SnPtS$_2$Te$_2$ in Pm by rVV10 (remark: doubtful: it relaxed to a cell whose proportions differ from the given one's by over 8%) → density of states within about 0.4 eV of the Fermi level 0.282 states/eV per atom, shear modulus (Hill average) 20.53 GPa, Young's modulus (Hill average) 53.46 GPa, Poisson's ratio (Hill average) 0.302
Ag2RhCl6 in R-3 by r²SCAN+D3(BJ)-ATM+SOC → density of states within about 0.2 eV of the Fermi level 1.167 states/eV per atom
PdPb$_2$ in I4/mcm by DFT (LDA) (remark: doubtful: it includes the strain energy of another functional's geometry) → energy of formation -0.21 eV/atom
LiZrPtGa in F-43m by DFT-r2SCAN → mean electron mass 1.73 m_e